Calculated properties

* gaseous ZrFCl3, name: trichlorofluorozirconium: binary-encounter-Bethe (BEB) theory on Hartree-Fock orbitals with an ωB97M-V threshold (remark: not checked against measurements; Hartree-Fock's electronic state may differ from DFT's) total electron-impact ionization cross section at the peak 12.8 Å², electron energy at the peak of the ionisation cross section 79 eV